Calculated properties

Compound & Space group & System & Functional & Remark & Result \\
\hline
Al5P4As & #160 & (11-20) surface plane, 7.9 Å thick film & PBE & - & electron affinity 4.32 eV \\
Ga2SeS & #164 & - & PBE+D3(BJ) & - & lattice constant a 3.693 Å; lattice constant c 15.69 Å \\
SbI3Cl3F5 & #1 & - & SevenNet-0+D3(BJ) (machine-learned potential) & - & shear modulus (Hill average) 2.92 GPa; Young's modulus (Hill average) 8.00 GPa; highest zone-centre vibration of the computed cell 536.6 cm⁻¹; Poisson's ratio (Hill average) 0.370 \\
MgCdZn3O5 & Cm & - & PBEsol & - & volume 12.6 Å³ per atom \\
NiAu & P4/mmm & (110) surface, 6.3 Å film & PBE & - & surface energy 1.32 J/m² \\
CaLa2SnO6 & #148 & Bi atom occupying a Sn lattice site, 1 out of 4 & vdW-DF & - & net spin moment of the cell 0.925 μB; largest spin moment on one atom 0.160 μB \\
Pb4Hf3ZrS12 & #6 & - & LDA & - & density 6.914 g/cm³; mean distance to the nearest neighbour 2.541 Å; lattice constant a 8.790 Å; lattice constant b 3.695 Å; lattice constant c 13.61 Å; β of the conventional cell 90.07 ° \\
GeSe2 & #43 & (010) surface plane, 15.5 Å thick film & PBE+D3 & doubtful: it includes the strain energy of another functional's geometry & surface energy 0.34 J/m² \\
ZrTi2N3 & #164 & neutral vacancy on the Ti sublattice, 24-atom cell, chemical potentials of the pure elements & r2SCAN & - & formation energy 3.52 eV \\
Sn2SSe3 & #156 & Nb atom occupying a Sn lattice site (next to 6 Se), 1 out of 8 & PBE+D3(BJ) & doubtful: the moment doesn't fit the electron count, so bands are partly filled on this k-mesh & net spin moment of the cell 0.668 μB; largest spin moment on one atom 0.226 μB \\
CoIrCl6 & #5 & - & rev-vdW-DF2 & - & mean electron effective mass 2.33 electron masses \\
L12 Ni3Fe & - & (111) surface plane, 6.1 Å thick film & MEAM (force field) & - & surface energy 1.92 J/m² \\
MnPSeS2 & - & atomically thin sheet & PBE & not the ground state; doubtful: it includes the strain energy of another functional's geometry & energy of mixing from MnPSe3 and MnPS3 as such sheets 7.998 meV/atom \\
LaMnRuSi2 & I-4m2 & - & PBEsol & - & density of states within about 0.2 eV of the Fermi level 0.492 states/eV per atom; spin polarisation near the Fermi level -4.20 %; largest spin moment on one atom 2.520 μB \\
ZnSn3O4 & #107 & atomically thin sheet, number of layers: 2 & r²SCAN+D3(BJ) & - & calculated band gap 1.71 eV \\
ZrMo2 Laves phase & - & neutral vacancy on the Mo sublattice, cell size N_atoms = 24 & PBEsol & - & density of states within about 0.4 eV of the Fermi level 0.859 states/eV per atom \\